DFT results

orthorhombic TiSnGe₂O₈ [No. 71] / SCAN (remark: doubtful: it includes the strain energy of another functional's geometry) / energy relative to the composition-weighted average of SnGeO₄ and TiGeO₄ in their Cmmm forms 17.07 meV/atom